Within HSE06 hybrid DFT, Cs₂UI₂Br₄ [#139] (remark: doubtful: it includes the strain energy of another functional's geometry) is found to have an energy relative to the composition-weighted average of Cs₂UBr₆ and Cs₂UI₆ in their Fm3̄m forms of -47.48 meV per atom.